Compound & Space group & Case & experiment & Method & Remark & Result \\
\hline
CaAg2Te2 & P-3m1 & on the lattice of SrAg2Te2 & - & HSE06 & - & calculated energy band gap 1.65 eV \\
Al3N2P & No. 156 & under +4.5% shear between [0001] and [11-20] & - & HISS & - & ΔE vs. the undeformed cell 6.124 meV per atom; shear stress 3.330 GPa \\
In2GeS & R-3m & - & - & HSE06 & - & electronic density of states near the Fermi level (within about 0.2 eV) 0.346 states/eV per atom; mean carrier speed at the Fermi energy 9.293 10⁵ m/s \\
NiPdV4 & No. 65 & - & - & HSE06 & - & volume per atom 12.8 A^3/atom \\
CaClO2Sb & No. 11 & - & - & SOGGA11-X & - & calculated energy band gap 6.13 eV \\
AlCo3Mn2 & No. 65 & - & - & HSEsol & - & calculated energy band gap 0.00 eV \\
chalcopyrite magnesium germanium phosphide & - & - & - & r2SCAN & - & G_VRH 35.73 GPa; aggregate Young's modulus Y (VRH) 92.04 GPa; elastic constant C11 113.8 GPa; elastic constant C12 51.46 GPa; elastic constant C13 59.03 GPa \\
AuHfNbTa & No. 216 & - & - & PBEsol & - & resistivity ρ at 300 K 30.1 uOhm cm \\
CuInSe3Zr & No. 11 & - & - & optB88-vdW & doubtful: the gap is so narrow that the bands may be inverted & hole conductivity effective mass (directional harmonic mean) 0.418 m_0 \\
Ba5TeSe4 & Immm & - & - & SCAN+rVV10 & - & hole conductivity effective mass (directional harmonic mean) 0.553 m_0 \\
C2K2MgO6 & No. 166 & - & - & r2SCAN & without LO-TO splitting & highest optical phonon frequency at Γ 1446 1/cm \\
Pt2S3Se3Ti & No. 156 & (0001) biaxial strain, ε∥ = -4.5%, ε⊥ = 0 & - & r2SCAN+D3(BJ) & - & average nearest-neighbor distance 2.410 angstrom; minimum first-shell coordination distance d_min of S 2.363 angstrom; longest S–X distance (X = first-shell neighbor) 2.393 angstrom \\
La2PSe & No. 123 & in the La2AsSe lattice & - & r2SCAN+D3(BJ) & - & electronic density of states near the Fermi level (within about 0.2 eV) 0.383 states/eV per atom; mean carrier speed at the Fermi energy 6.795 10⁵ m/s \\
MgPb2Sn2Te5 & No. 44 & - & - & r2SCAN & - & crystal density 6.755 g/cc; average nearest-neighbor distance 3.117 angstrom; lattice constant a 4.484 angstrom; lattice constant b 6.401 angstrom; c-axis lattice parameter 22.51 angstrom; average Te-site bond length (6 nearest neighbors) 3.187 angstrom \\
NSi3 & No. 182 & - & - & r2SCAN & - & min. optical phonon freq. at Γ (imag. as negative) -503.6 1/cm \\
cubic perovskite CsMgCl3 & Pm-3m & at 1 GPa & - & BLYP & without LO-TO splitting & highest optical phonon frequency at Γ 200 1/cm \\
CoFe8Ni3 & No. 12 & - & - & SevenNet-l3i5 (machine-learned potential) & - & volume per atom 11.7 A^3/atom \\
CaSe4Zn3 & No. 215 & - & - & HSE06 & - & volume per atom 26.0 A^3/atom \\
ordered PbSe0.25S0.5Te0.25 & No. 47 & - & - & PET-MAD-S 1.6 (machine-learned potential) & - & volume per atom 29.6 A^3/atom \\
Fe7Pd2 & No. 162 & in the Co2Fe7 lattice & - & r2SCAN & - & calculated energy band gap 0.00 eV \\
Rh2O3(II)-type indium(III) oxide & - & - & In2O3 (cubic, Ia-3): band gap = 2.8 eV (direct) & HSE06 & - & calculated energy band gap 2.49 eV \\
Cd2Cs2SnTe4 & No. 12 & -2% uniaxial deformation along [100] & - & LDA & - & ΔE vs. the undeformed cell 1.887 meV per atom; uniaxial stress σ (positive in tension) -0.882 GPa \\
C2InSiTi4 & No. 187 & - & - & mBEEF & - & electronic density of states near the Fermi level (within about 0.2 eV) 0.393 states/eV per atom \\
Ga4B2As3Sb3 & P3m1 & +0.5% biaxial strain in the (0001) plane & - & PBEsol & without LO-TO splitting & highest optical phonon frequency at Γ 625 1/cm \\